Calculated properties

ωB97M-V/C-PCM//B3LYP-D4 gives the aqueous cleavage of the Cd-S bond of Cd(OH)(H2O)2-SH (a cluster model of CdS) by H3PO4 (3 further explicit waters, etchant at 1 mol/L, direct path with no adduct) (remark: this method missed its lab check; the change with temperature is unreliable; the metal has fewer neighbors than in many solids, so may react far more easily than its film; the metal may hold too few waters; ωB97M-V's barriers on metals are below measured ones) a log10 k (Eyring, per bond, k in s⁻¹, 80 °C, 1 M etchant) of 4.5 and a log10 k (Eyring, per bond, k in s⁻¹, 160 °C, 1 M etchant) of 6.3.

DFT-HSE06 predicts that a defect pair of titanium incorporated on the aluminum sublattice and zinc incorporated on the aluminum sublattice in wurtzite AlN (space group P63mc) (energetically preferred configuration in each charge state) (remark: not checked against measurements) has a CTL (+1/0) referenced to the valence band edge, cell volume changed hydrostatically by -1.5% of 0.383 eV, a CTL (+1/0) referenced to the valence band edge, cell volume changed hydrostatically by +1.5% of 0.400 eV, a (+1/0) charge transition level above the VBM at -2% biaxial strain in the (001) plane of 0.440 eV, a (+1/0) charge transition level above the VBM at +2% biaxial strain in the (001) plane of 0.316 eV, a thermodynamic transition level (+1/0) relative to the valence band maximum, uniaxial stress along [100] giving -1% strain, energetically preferred orientation of 0.406 eV and a thermodynamic transition level (+1/0) relative to the valence band maximum, uniaxial stress along [100] giving +1% strain, energetically preferred orientation of 0.378 eV.

DFT-r2SCAN predicts that Ru (space group Fm-3m) (pulled along [111] under a steady isostatic pressure of 4 GPa, otherwise free to deform, stress and strain zeroed after pressurization) (remark: past the first instability in r2SCAN) has a strain enthalpy at 20% tensile strain of 630.2 meV/atom, a strain enthalpy at 22.5% tensile strain of 738.8 meV/atom and a strain enthalpy at 25% tensile strain of 844.1 meV/atom.

ωB97M-V//r2SCAN+rVV10 gives the reaction ZrI3* + F* + HI(g) → ZrI4* + HF(g) at a top Zr atom (originally bonded to 6 F) on amorphous-state ZrF4 (1.39 nm^2 surface supercell) (remark: not checked against measurements; one site of one small amorphous model) a ΔE_rxn for the ligand-uptake step of 1.03 eV.

DFT-r2SCAN gives cadmium diffusion by exchange with a vacancy in AlTi2C (space group P63/mmc) (on the Al sublattice, in a pair with one Al vacancy) (remark: this method missed its lab check) an activation energy of diffusion at a fixed vacancy concentration of 0.73 eV.

r2SCAN molecular dynamics predicts that one impact of a neutral 25 eV Kr atom on Mo(110), with half a layer of O in threefold hollows (2×1) (incident along the normal, aimed at a point 0.1 Å from the highest Mo atom, on a line that passes 1.77 Å from O 1.1 Å above the top and 1.78 Å from O 1.1 Å above the top, slab at 0 K, at the moment of the greatest force on the projectile) (remark: one trajectory, not a mean) has a F_net on the projectile of 45.1 eV/Å, a projectile–Mo nearest-neighbor distance of 1.75 Å, a depth of the projectile relative to the highest host atom (positive below, negative above) of -1.64 Å and a kinetic energy E_kin of the bombarding particle of 6.10 eV.

r2SCAN with half a core hole predicts that an O atom (neighbours Zn at 1.85 Å (which has 3 O), Zn at 2.01 Å (4 O), Zn at 2.07 Å (4 O), In at 2.09 Å (5 O); 3.67 Å from the defect) at an O vacancy (charge +2; the missing O was bonded to 1 In and 2 Zn; nearest metals Zn at 2.0 Å, In at 2.1 Å, Zn at 2.4 Å, Zn at 3.4 Å and Zn at 3.4 Å) in amorphous In-Zn-O with In:Zn = 1:1 (remark: such values missed their lab check; a learned potential made the glass; includes a lasting rearrangement of the glass) has an O K-edge absorption onset shift relative to the same atom without the defect of -0.27 eV and a shift of the intensity-weighted mean energy of the O K-edge absorption vs. the same atom with the defect absent of 0.02 eV.

r2SCAN+rVV10 gives rock salt GaN with Li on 8.33% of the cation sites and Si on 16.7% of the cation sites (stress-free, one quasi-random Ga36Si8Li4N48 cell) a volume/cation of 18.16 Å^3.

RPBE//rev-vdW-DF2 gives the reaction TiF4(g) + 4 SiH2Cl2(g) → TiSi2(s) + 2 SiF2(g) + 8 HCl(g) (remark: this method missed its lab check, putting depositions too far uphill) a reaction energy without zero-point or thermal corrections of 8.04 eV, a ΔrG at 200 °C, pi = 1 bar for every gas of 4.75 eV, a ΔrG at 300 °C, pi = 1 bar for every gas of 4.11 eV and a ΔrG at 400 °C, pi = 1 bar for every gas of 3.46 eV.

r2SCAN+rVV10//rev-vdW-DF2 predicts that the reaction Ir(CH2CHCH)* → Ir* + CH2CHCH* on Si-terminated IrSi(011) (axes b < a < c) precovered with 15.3 Si per nm² (1.57 nm² cell) (remark: the same calculation in rev-vdW-DF2 missed its lab check on clean surfaces' barriers; the surface itself rearranges; an adsorbed state may be short-lived; the layer is metastable; the barrier may be too low, as DFT didn't follow the whole path) has a reverse reaction barrier with respect to separately adsorbed products of 1.24 eV.

DFT-HSE06 predicts that C on O's site next to La on Zr's site in monoclinic ZrO2 (space group P21/c) (charge 0, spin 1/2, on the O site with 4 Zr at a mean 2.21 Å, about C1 symmetry, nucleus: O with 4 Zr at 2.13 to 2.39 Å, 2.63 Å from the atom with the most spin) has a ¹⁷O Fermi contact term of -10.5 MHz, an anisotropic part b of the ¹⁷O hyperfine interaction (A∥ = a_iso + 2b) of -3.88 MHz, a ¹⁷O nuclear quadrupole coupling e²Qq/h of -1.31 MHz, an asymmetry parameter η of 0.31, a N↑ − N↓ in the atom's Voronoi cell of 0.024 electrons and a net s-electron spin within the atom's projector augmented-wave sphere of 0.001 electrons.

rev-vdW-DF2 gives the band of the bend of CH bonded to two C and Co (the 2nd highest in wavenumber of 6 such; one mode per cell) at the reacting site after the step CoCp(CO)2 → Co(C5H5)(CO)* + CO* on Ir(111) with no preadsorbed species (supercell cross-section 1.0 nm²) (remark: not checked against measurements; the product may have lower forms) a per-cell infrared absorption intensity for light polarized normal to the surface of 0.0 km/mol.

TASK on r2SCAN geometries gives rutile GeO2:Mo (P42/mnm) with Mo_Ge on 2.08% of Ge sites, 7.5×10²⁰ cm⁻³ (neutral dopants in a periodic supercell, undoped r2SCAN lattice parameters, without SOC) (remark: not checked against measurements) a calculated mean energy of the third-lowest majority-spin Mo d level in the gap (above the valence band edge) of 2.83 eV, a calculated bottom of the third-lowest majority-spin Mo d level in the gap (above the valence band edge) of 2.83 eV, a calculated top of the third-lowest majority-spin Mo d level in the gap (above the valence band edge) of 2.83 eV, a filling of the third-lowest majority-spin Mo d level in the gap of 0.0 % and a share on Mo of the third-lowest majority-spin Mo d level in the gap of 76 %.

RPBE ΔSCF on r2SCAN+rVV10 geometries predicts that a surface W atom (bonded to 10 W, and to C of the adsorbate; 0.1 Å above the adsorbate-free surface's top heavy atom; one of 2 alike) beside intact adsorbed CoCp(CO)2 on bare W(110) (coverage 0.88 per nm²) (remark: its lab check passed, but had no case like this; at best metastable, as a reacted form is lower) has a BE(W 4f7/2) relative to the Fermi edge with single-line experimental calibration of 31.37 eV and a W 4f7/2 CLS relative to the substrate component of -0.03 eV.

r2SCAN with semicore states predicts that an O atom (bonded to 3 In and 1 Zn at 1.99 to 2.31 Å) in amorphous In-Ga-Zn oxide (In:Ga:Zn = 2:1:2) (defect-free, quenched sample 6) (remark: such values missed their lab check; a learned potential made the glass) has an oxygen-17 quadrupolar coupling C_Q of 1.76 MHz.

PBEsol on HSE06 geometries gives a Si vacancy (charge -1; spin moment 1 μB; 1.7 Å into the Si0.75Ge0.25 from the Si0.75Ge0.25/SiO2 interface at the channel's upper face; nearest its centre are O at 1.3 Å, Si at 2.1 Å and Ge at 2.2 Å) in a stack of HfO2/SiO2 on (001) Si0.75Ge0.25 coherently strained to silicon (remark: atoms' shifts narrowly missed their lab check; one small model of the interface; the alloy is an ordered stand-in; atoms move off their sites) an initial-state O 1s binding energy shift due to the defect, for a single atom 3.5 Å from the defect centre of -0.08 eV, an initial-state Si 2p binding energy shift due to the defect, for a single atom 3.6 Å from the defect centre of 0.22 eV, a change in Si 2p binding energy on introducing the defect (initial-state model, single atom, lower in value of 2 kinds of site 3.7 Å from the defect centre) of -0.26 eV, an initial-state ΔBE(Si 2p) due to the defect (single atom, higher ΔBE of 2 site types 3.7 Å from defect center) of 0.15 eV, an initial-state Si 2p binding energy shift due to the defect, for a single atom 3.8 Å from the defect centre of -0.18 eV and a change in Si 2p binding energy on introducing the defect (initial-state model, single atom, lower in value of 2 kinds of site 3.9 Å from the defect centre) of -0.53 eV.